Formula; Symmetry; Theory; Magnetic moment [μB per atom]
Fe1 O5 Sc1 Zn2; Pm; r²SCAN+U; 0.0
MgTa2N4; Cc; B3LYP; 0.0
Sr3HfO5; P-1; r2SCAN; 0.0
B1 C1 Ti2; P3̄m1; r2SCAN; 0.0
Nb1 Pd3 Te3; Amm2; r²SCAN+rVV10; 0.0
Ir3 O8 Ti1; P2; PBEsol; 0.0
S2 Se1 Sr1; P4̄2₁m; r²SCAN+rVV10; 0.0
SrCaSn4; P-3m1; r2SCAN; 0.0